Computed values

Task: estimate the DFT-PBEsol result for trigonal Mn2SeTe in P3m1, trigonal (remark: not the ground state; doubtful).
Answer: mean density of states in a window of roughly ±0.2 eV centred on E_F 0.469 states/eV per atom and spin polarisation near the Fermi level -48.90 %

Task: estimate the SevenNet-0 (machine-learned potential) result for rhombohedral silver copper oxide AgCu3O2 in R-3m, rhombohedral (remark: without LO-TO splitting).
Answer: highest phonon wavenumber at q = 0 (without LO–TO splitting) 578 cm⁻¹

Task: estimate the GLLB-SC result for ZrSi3O8 in Fmm2 (+3% biaxial strain in the (100) plane, other dimensions held).
Answer: average electron effective mass 1.19 m_e

Task: estimate the DFT-PBEsol result for rhombohedral SnSi5N8 in R-3m, rhombohedral.
Answer: compression modulus 274 GPa

Task: estimate the rev-vdW-DF2 result for rhombohedral GeSi7 in R3, rhombohedral (ε_biax = -1% in the (0001) plane) (remark: doubtful).
Answer: mean density of states in a window of roughly ±0.2 eV centred on E_F 0.110 states/eV per atom

Task: estimate the PBE+U result for Li2V3NbO8 in Cc.
Answer: atomic volume 10.9 Å³/atom

Task: estimate the DFT (LDA) result for trigonal platinum molybdenum selenide PtMoSe4 in P3m1, trigonal.
Answer: atomic volume 20.5 Å³/atom

Task: estimate the PET-MAD-S 1.6 (machine-learned potential) result for AgPbSi in P63/mmc.
Answer: ΔE_f 0.54 eV/atom